DFT results

| crystal | system | method | shortest V–phosphoryl O bond distance [Å] | longest V–O bond to the ligand's phosphoryl groups [Å] | V–OH bond length [Å] | shortest V–Ow bond distance [Å] | V–H2O bond length (max) [Å] |
|---|---|---|---|---|---|---|---|
| monoanion [V(C2H5O7P2)(OH)(H2O)3]⁻ in water solution | octahedral, triplet, ligand bound by 2 phosphoryl O, protonated at alcohol O and phosphoryl O; ligand, in any protonation state: 1-hydroxyethane-1,1-diphosphonate | B3LYP-D4/C-PCM with no outer waters | 1.943 | 2.073 | 1.860 | 2.106 | 2.146 |